crystal	space group	case	functional	electron affinity [eV]
zinc blende tin carbide	F-43m	(110) face, 3.6 Å film, hydrogen-capped	PBEsol	2.1